First-principles data

Ga2Se5 (space group C2/m), sheet, 2 layers by HSE12s → EA 3.76 eV